Relaxed structures from a DFT study of Li on Zn's site at the S core of the 30° Shockley partial in ZnS (F-43m)

They can include metastable forms and reference structures, such as a clean host or a free molecule. Learned potentials proposed many of the starting structures, and made any amorphous part.

The defect in the dipole's cell (LiS288Zn287, charge -1), relaxed in r2SCAN:
576
Lattice="20.4859 -18.6917 0.9476 19.2474 18.6917 -1.1336 0 0 15.2456" pbc="T T T"
Zn 12.676 9.669 -0.489
Zn 25.911 9.781 -0.498
S 12.703 12.036 -0.471
S 21.55 5.833 -0.369
Zn 17.079 6.544 -0.389
Zn 23.725 6.642 -0.416
S 17.101 8.901 -0.411
S 23.722 8.964 -0.426
Zn 19.299 9.69 -0.392
S 19.33 12.032 -0.365
S 25.921 12.093 -0.448
Zn 14.925 12.783 -0.389
Zn 21.534 12.836 -0.381
Zn 21.592 3.501 -0.29
S 21.579 15.17 -0.311
Zn 17.198 15.92 -0.285
S 24.043 -0.394 -0.072
Zn 19.614 0.373 -0.084
Zn 26.162 0.452 -0.101
S 17.477 -0.413 -0.035
S 22.028 -3.502 0.112
Zn 17.565 -2.729 0.145
Zn 24.208 -2.732 0.119
S 28.763 -3.43 0.216
Zn 15.471 -5.841 0.322
Zn 28.744 -5.817 0.29
S 15.423 -3.555 0.284
S 11.085 -9.701 0.518
S 13.279 -6.641 0.493
Zn 31.004 -2.779 0.543
Zn 8.885 -5.804 0.61
S 35.459 -3.557 0.636
Zn 11.104 -2.653 0.639
S 8.888 -3.501 0.699
Zn 4.545 -2.706 0.785
S 31.191 -0.4 0.823
S 37.785 -0.428 0.778
Zn 35.619 0.37 0.821
S 4.614 -0.371 0.891
S 11.062 -0.398 0.926
Zn 2.444 0.403 0.937
Zn 8.981 0.403 0.878
S 35.748 2.698 1.006
S 9.228 2.757 1.114
Zn 4.812 3.53 1.073
Zn 31.472 3.606 1.131
Zn 11.514 3.445 1.234
S 31.447 5.897 1.211
Zn 7.104 6.632 1.189
Zn 29.266 0.635 1.323
S 11.52 5.827 1.312
S 29.257 2.878 1.357
Zn 13.754 6.517 1.437
Zn 27.018 6.701 1.374
S 13.777 8.893 1.425
S 27.018 9.003 1.398
S 16.074 2.662 1.523
S 18.223 5.798 1.524
S 24.852 5.865 1.487
Zn 20.407 6.588 1.533
S 20.414 8.926 1.513
Zn 15.985 9.658 1.491
Zn 22.606 9.733 1.485
S 16.021 12.013 1.517
S 22.628 12.061 1.519
Zn 18.231 12.798 1.544
Zn 24.83 12.875 1.468
S 22.733 2.722 1.626
Zn 18.245 3.448 1.594
Zn 24.876 3.55 1.557
S 18.281 15.141 1.615
Zn 20.496 15.948 1.603
S 14.222 -0.539 1.779
S 20.756 -0.404 1.838
S 27.337 -0.375 1.833
Zn 22.902 0.398 1.815
Zn 16.275 0.322 1.868
S 23.072 -15.951 2.03
S 25.372 -3.478 2.042
Zn 20.877 -2.732 2.006
Zn 18.711 -15.19 2.079
S 25.364 -12.817 2.098
Zn 20.973 -12.059 2.113
S 20.995 -9.727 2.145
Zn 23.195 -8.94 2.126
S 23.198 -6.599 2.103
Zn 18.755 -5.838 2.134
Zn 25.395 -5.831 2.122
S 18.712 -3.521 2.056
Zn 27.575 -2.744 2.085
S 18.769 -12.864 2.157
S 27.616 -9.701 2.16
Zn 16.599 -8.959 2.216
Zn 29.836 -8.96 2.238
S 16.582 -6.655 2.219
S 29.856 -6.587 2.213
Zn 14.414 -12.041 2.252
S 14.397 -9.739 2.319
Zn 14.339 -2.726 2.255
Zn 9.978 -8.914 2.437
Zn 32.088 -5.889 2.379
Zn 12.18 -5.84 2.417
S 9.967 -6.614 2.503
S 12.157 -3.557 2.508
S 32.127 -3.522 2.451
Zn 34.369 -2.784 2.545
Zn 7.834 -2.689 2.618
S 5.612 -3.496 2.681
S 34.494 -0.434 2.716
Zn 38.895 0.376 2.693
S 1.336 -0.403 2.835
S 7.841 -0.365 2.772
Zn 12.362 0.291 2.799
Zn 5.699 0.425 2.822
Zn 32.366 0.423 2.752
Zn 34.701 3.515 2.923
S 32.485 2.732 3.02
S 5.888 2.763 2.983
Zn 8.14 3.512 3.014
S 8.189 5.869 3.103
Zn 30.349 6.687 3.133
S 12.621 2.661 3.16
Zn 10.426 6.585 3.211
S 10.447 8.956 3.21
Zn 28.116 3.648 3.275
S 28.141 5.932 3.268
Zn 12.675 9.665 3.324
Zn 25.908 9.78 3.313
S 12.702 12.032 3.341
Zn 14.86 3.338 3.385
S 14.87 5.736 3.358
S 21.545 5.829 3.442
Zn 17.064 6.525 3.42
Zn 23.72 6.639 3.395
S 17.092 8.886 3.4
S 23.719 8.961 3.385
Zn 19.29 9.681 3.419
S 19.325 12.024 3.446
S 25.921 12.091 3.364
Zn 14.924 12.78 3.423
Zn 21.528 12.831 3.43
S 19.421 2.7 3.518
S 26.008 2.754 3.468
Zn 21.584 3.497 3.519
S 21.572 15.164 3.5
Zn 17.197 15.918 3.527
S 24.041 -0.396 3.737
Zn 19.608 0.368 3.726
Zn 26.16 0.45 3.709
S 17.473 -0.423 3.778
Zn 21.991 -15.173 3.942
S 22.026 -3.504 3.921
Zn 24.206 -2.734 3.929
S 19.779 -15.982 3.977
S 22.061 -12.837 4.014
Zn 24.274 -12.049 4.007
S 24.304 -9.703 4.033
S 19.878 -6.624 4.038
S 26.531 -6.575 4.037
Zn 22.064 -5.837 4.004
S 28.763 -3.432 4.029
Zn 17.572 -2.737 3.96
S 15.48 -12.861 4.146
Zn 17.688 -12.072 4.071
S 17.696 -9.754 4.114
Zn 19.888 -8.949 4.053
Zn 26.515 -8.934 4.063
Zn 15.477 -5.877 4.14
Zn 28.744 -5.82 4.106
S 15.443 -3.594 4.123
Zn 13.295 -8.951 4.239
S 11.082 -9.707 4.328
S 13.279 -6.656 4.301
Zn 8.886 -5.807 4.423
S 35.458 -3.559 4.448
Zn 31.003 -2.78 4.355
Zn 11.117 -2.691 4.434
S 8.894 -3.501 4.509
Zn 4.537 -2.712 4.597
S 31.192 -0.401 4.635
S 37.785 -0.43 4.591
Zn 35.618 0.369 4.634
S 4.593 -0.377 4.715
S 11.141 -0.396 4.65
Zn 9.013 0.389 4.666
Zn 2.429 0.404 4.755
S 35.747 2.697 4.818
S 9.233 2.739 4.921
Zn 4.809 3.53 4.895
Zn 31.472 3.604 4.943
S 31.446 5.895 5.023
Zn 7.103 6.629 5.011
Zn 29.266 0.633 5.134
Zn 11.512 3.406 5.059
S 11.526 5.79 5.119
S 29.257 2.877 5.168
Zn 27.016 6.698 5.184
S 13.775 8.88 5.235
S 27.015 8.999 5.208
S 16.069 2.651 5.333
S 18.216 5.791 5.335
S 24.849 5.863 5.297
Zn 13.754 6.504 5.252
Zn 20.402 6.584 5.343
S 20.41 8.922 5.324
Zn 15.982 9.65 5.303
Zn 22.602 9.729 5.295
S 16.018 12.006 5.328
S 22.625 12.057 5.329
Zn 24.827 12.871 5.28
S 22.73 2.72 5.434
Zn 18.243 3.442 5.403
Zn 24.874 3.548 5.367
Zn 18.228 12.794 5.355
S 18.279 15.137 5.427
Zn 20.494 15.945 5.415
S 14.238 -0.556 5.626
S 20.757 -0.406 5.646
S 27.337 -0.376 5.643
Zn 22.902 0.397 5.625
Zn 16.289 0.312 5.682
S 23.068 -15.951 5.845
Zn 20.881 -2.734 5.818
Zn 18.71 -15.19 5.891
S 25.362 -12.817 5.914
Zn 20.971 -12.06 5.924
Zn 23.193 -8.94 5.937
S 23.196 -6.599 5.914
Zn 18.757 -5.843 5.947
Zn 25.393 -5.831 5.933
S 18.718 -3.527 5.87
S 25.371 -3.478 5.852
Zn 27.574 -2.743 5.896
S 18.767 -12.864 5.968
S 20.993 -9.728 5.956
S 27.615 -9.704 5.976
Zn 16.6 -8.969 6.032
S 16.585 -6.666 6.042
S 29.855 -6.595 6.028
Zn 14.413 -12.044 6.065
S 14.396 -9.743 6.132
Zn 29.837 -8.97 6.06
Zn 14.34 -2.751 6.065
Zn 9.976 -8.921 6.248
Zn 12.18 -5.855 6.223
Zn 32.086 -5.893 6.191
S 9.965 -6.622 6.314
S 12.158 -3.574 6.308
S 32.126 -3.525 6.263
Zn 34.368 -2.786 6.357
Zn 7.832 -2.697 6.431
S 5.61 -3.5 6.489
S 34.494 -0.436 6.528
Zn 38.892 0.375 6.507
S 7.865 -0.375 6.554
Zn 5.72 0.419 6.621
Zn 32.366 0.423 6.564
S 1.331 -0.406 6.654
Zn 12.403 0.259 6.686
Zn 34.7 3.515 6.735
S 32.484 2.732 6.832
S 5.902 2.758 6.794
Zn 8.161 3.495 6.84
S 8.197 5.853 6.916
Zn 30.349 6.686 6.944
S 12.641 2.64 6.974
Zn 10.445 6.54 7.038
S 10.451 8.925 7.023
Zn 28.116 3.648 7.086
S 28.141 5.932 7.078
Zn 12.672 9.656 7.135
Zn 25.905 9.774 7.125
Zn 14.874 3.335 7.209
S 14.873 5.732 7.172
Zn 17.066 6.524 7.234
Zn 23.719 6.636 7.205
S 17.092 8.884 7.212
S 23.717 8.958 7.196
Zn 19.29 9.681 7.231
S 12.701 12.024 7.152
S 25.915 12.084 7.175
Zn 14.922 12.776 7.234
Zn 21.529 12.831 7.242
S 19.422 2.7 7.327
S 26.008 2.754 7.278
Zn 21.586 3.497 7.329
S 21.544 5.828 7.251
S 19.325 12.024 7.258
S 21.575 15.164 7.311
Zn 17.196 15.916 7.339
S 24.044 -0.396 7.546
Zn 19.618 0.37 7.538
Zn 26.163 0.451 7.519
S 17.486 -0.428 7.587
S 22.028 -3.505 7.734
Zn 24.208 -2.733 7.741
S 19.777 -15.982 7.79
Zn 21.989 -15.173 7.756
S 22.058 -12.837 7.826
Zn 24.27 -12.048 7.82
S 24.301 -9.702 7.844
S 26.529 -6.573 7.848
Zn 22.065 -5.838 7.816
S 28.762 -3.43 7.839
Zn 17.578 -2.742 7.772
Zn 17.688 -12.074 7.884
S 17.696 -9.757 7.931
Zn 19.888 -8.95 7.866
Zn 26.511 -8.932 7.874
S 19.88 -6.626 7.852
Zn 28.741 -5.817 7.915
S 15.445 -3.592 7.939
S 15.48 -12.861 7.959
Zn 15.475 -5.877 7.958
S 11.082 -9.708 8.14
Zn 13.295 -8.95 8.052
S 13.277 -6.655 8.114
Zn 8.88 -5.82 8.235
Zn 31.002 -2.78 8.166
Zn 11.092 -2.688 8.22
S 35.456 -3.562 8.259
S 8.878 -3.52 8.32
Zn 4.541 -2.712 8.408
S 11.147 -0.443 8.439
S 31.191 -0.401 8.446
S 37.783 -0.431 8.404
Zn 35.617 0.369 8.446
S 4.611 -0.377 8.52
Zn 9.058 0.357 8.457
Zn 2.443 0.402 8.564
S 35.746 2.697 8.63
S 9.256 2.716 8.74
Zn 4.815 3.526 8.702
Zn 31.472 3.606 8.755
S 31.446 5.897 8.835
Zn 7.102 6.629 8.815
Zn 29.266 0.635 8.947
Zn 11.557 3.294 8.924
S 11.541 5.73 8.943
S 29.257 2.878 8.98
Zn 27.018 6.699 8.996
S 13.774 8.877 9.046
S 27.017 9 9.02
S 18.223 5.794 9.146
S 24.851 5.865 9.108
Zn 13.749 6.499 9.065
S 20.413 8.925 9.135
Zn 15.981 9.65 9.113
Zn 22.605 9.731 9.107
S 16.019 12.007 9.139
S 22.627 12.06 9.141
Zn 24.83 12.874 9.091
S 16.08 2.651 9.152
S 22.734 2.722 9.245
Zn 18.25 3.443 9.215
Zn 24.877 3.55 9.178
Zn 20.407 6.587 9.155
Zn 18.228 12.795 9.166
S 18.281 15.138 9.237
Zn 20.497 15.946 9.226
S 14.202 -0.508 9.436
Zn 22.913 0.4 9.435
S 20.77 -0.406 9.454
S 27.337 -0.374 9.455
Zn 16.29 0.289 9.48
Zn 20.883 -2.733 9.631
S 23.073 -15.952 9.654
Zn 18.709 -15.191 9.703
S 25.362 -12.82 9.722
Zn 20.97 -12.059 9.737
Zn 23.192 -8.938 9.75
S 23.196 -6.598 9.727
Zn 25.393 -5.829 9.745
S 18.72 -3.526 9.684
S 25.371 -3.476 9.665
Zn 27.574 -2.742 9.708
S 18.767 -12.865 9.782
S 20.993 -9.727 9.769
S 27.614 -9.704 9.782
Zn 16.6 -8.966 9.845
S 29.855 -6.593 9.834
Zn 18.758 -5.842 9.76
Zn 14.413 -12.04 9.878
S 14.395 -9.738 9.947
Zn 29.836 -8.967 9.858
S 16.585 -6.662 9.858
Zn 14.334 -2.72 9.855
Zn 32.086 -5.893 10
Zn 12.181 -5.841 10.037
Zn 9.978 -8.919 10.06
S 9.968 -6.621 10.126
S 12.154 -3.563 10.11
S 32.125 -3.525 10.073
Zn 34.368 -2.786 10.167
Zn 7.837 -2.692 10.242
S 5.613 -3.498 10.302
S 34.493 -0.436 10.339
Zn 38.897 0.375 10.317
S 7.887 -0.369 10.363
Zn 5.739 0.418 10.429
Zn 32.365 0.424 10.375
S 1.337 -0.405 10.461
Zn 34.7 3.516 10.546
S 32.484 2.733 10.643
S 5.907 2.759 10.602
Zn 8.165 3.5 10.636
S 8.197 5.861 10.718
Zn 10.44 6.566 10.814
Zn 30.351 6.691 10.757
S 10.45 8.943 10.822
S 12.715 2.624 10.875
Zn 28.117 3.65 10.898
S 28.143 5.935 10.891
Zn 12.675 9.662 10.943
Zn 25.909 9.778 10.936
Zn 14.911 3.391 11.031
S 14.891 5.768 10.986
Zn 17.085 6.544 11.045
Zn 23.725 6.641 11.017
S 17.1 8.899 11.023
S 23.721 8.962 11.007
Zn 19.298 9.689 11.042
S 12.703 12.03 10.961
S 25.918 12.088 10.987
Zn 14.924 12.78 11.044
S 19.432 2.708 11.14
S 26.009 2.757 11.09
Zn 21.594 3.503 11.14
S 21.55 5.833 11.063
S 19.329 12.031 11.069
Zn 21.533 12.835 11.053
S 21.579 15.168 11.123
Zn 17.198 15.918 11.149
Zn 13.071 0.231 11.258
Zn 19.64 0.379 11.342
Zn 26.163 0.453 11.333
S 17.512 -0.422 11.381
S 24.044 -0.393 11.362
S 22.029 -3.502 11.547
S 19.78 -15.983 11.6
Zn 21.992 -15.173 11.565
S 22.06 -12.837 11.636
Zn 24.272 -12.048 11.63
Zn 22.066 -5.836 11.629
S 28.763 -3.43 11.65
Zn 17.575 -2.735 11.584
Zn 24.208 -2.731 11.553
Zn 17.688 -12.072 11.696
S 17.697 -9.756 11.743
S 24.303 -9.703 11.655
Zn 19.889 -8.948 11.679
Zn 26.514 -8.932 11.683
S 19.881 -6.624 11.665
S 26.53 -6.573 11.658
Zn 28.743 -5.817 11.724
S 15.436 -3.572 11.738
S 15.48 -12.86 11.771
Zn 15.471 -5.858 11.766
Zn 13.295 -8.937 11.866
S 13.276 -6.642 11.931
S 11.084 -9.703 11.953
Zn 8.883 -5.816 12.046
Zn 31.003 -2.779 11.977
Zn 11.095 -2.702 12.032
S 35.458 -3.559 12.07
S 8.88 -3.515 12.132
Zn 4.545 -2.708 12.219
S 37.785 -0.43 12.213
S 11.126 -0.455 12.297
S 4.617 -0.373 12.326
S 31.19 -0.4 12.257
Zn 9.059 0.414 12.258
Zn 35.619 0.369 12.256
Zn 2.448 0.403 12.373
S 35.748 2.697 12.441
S 9.269 2.756 12.542
Zn 4.816 3.528 12.508
Zn 31.472 3.608 12.566
S 31.447 5.899 12.647
Zn 7.106 6.631 12.621
Zn 11.565 3.433 12.725
S 11.533 5.821 12.736
Zn 29.266 0.636 12.758
S 29.257 2.88 12.791
Zn 27.02 6.704 12.808
S 27.021 9.006 12.832
S 24.854 5.868 12.92
Zn 13.761 6.523 12.881
S 13.78 8.898 12.858
S 20.419 8.933 12.947
Zn 15.988 9.661 12.926
Zn 22.611 9.737 12.919
Zn 24.834 12.881 12.903
S 16.104 2.685 12.97
Zn 18.271 3.465 13.032
Zn 24.878 3.552 12.991
S 18.234 5.811 12.96
Zn 20.417 6.597 12.967
S 16.022 12.016 12.951
S 22.632 12.065 12.953
Zn 18.232 12.8 12.978
S 18.283 15.142 13.049
Zn 20.499 15.949 13.037
S 22.734 2.725 13.059
S 14.265 -0.437 13.242
S 20.762 -0.401 13.273
S 27.337 -0.374 13.267
Zn 16.352 0.338 13.267
Zn 22.907 0.401 13.251
Zn 20.881 -2.729 13.442
S 23.074 -15.951 13.464
Zn 18.711 -15.191 13.513
S 25.365 -12.818 13.531
Zn 20.972 -12.059 13.548
S 23.198 -6.598 13.538
S 18.717 -3.521 13.495
S 25.372 -3.477 13.476
Zn 27.575 -2.742 13.519
S 18.769 -12.865 13.592
S 20.995 -9.727 13.58
S 27.616 -9.701 13.592
Zn 23.195 -8.938 13.561
S 29.856 -6.59 13.644
Zn 18.757 -5.837 13.571
Zn 25.394 -5.83 13.556
Zn 14.316 -2.671 13.64
Zn 14.414 -12.038 13.688
Zn 16.6 -8.959 13.655
Zn 29.838 -8.964 13.666
S 16.584 -6.655 13.663
S 14.397 -9.736 13.756
Zn 32.088 -5.89 13.811
Zn 9.981 -8.909 13.872
S 9.975 -6.609 13.939
Zn 12.186 -5.815 13.856
S 12.153 -3.531 13.943
S 32.126 -3.522 13.884
Zn 34.369 -2.785 13.978
S 5.619 -3.491 14.114
Zn 7.843 -2.677 14.053
S 34.494 -0.434 14.15
Zn 38.898 0.376 14.127
S 7.891 -0.352 14.171
Zn 5.738 0.42 14.239
Zn 32.366 0.424 14.186
S 1.339 -0.403 14.27
Li 12.368 0.319 14.382
S 5.902 2.762 14.411
Zn 8.157 3.507 14.44
Zn 34.701 3.516 14.357
S 32.485 2.733 14.454
S 8.196 5.868 14.53
S 12.649 2.72 14.636
Zn 10.434 6.586 14.633
Zn 30.351 6.692 14.568
S 10.449 8.959 14.638
Zn 28.117 3.651 14.71
S 28.143 5.936 14.702
Zn 14.855 3.366 14.825
S 14.889 5.767 14.795
S 26.009 2.756 14.903
S 19.43 2.706 14.957
S 19.78 -15.982 15.411
Zn 21.992 -15.173 15.375
S 22.061 -12.837 15.447
Zn 24.274 -12.048 15.439
Zn 22.066 -5.836 15.44
Zn 17.689 -12.072 15.506
S 24.305 -9.703 15.466
Zn 19.89 -8.948 15.489
Zn 26.516 -8.932 15.494
S 19.881 -6.623 15.475
S 26.532 -6.573 15.47
S 15.481 -12.86 15.58
S 17.698 -9.755 15.55
Zn 13.296 -8.937 15.674
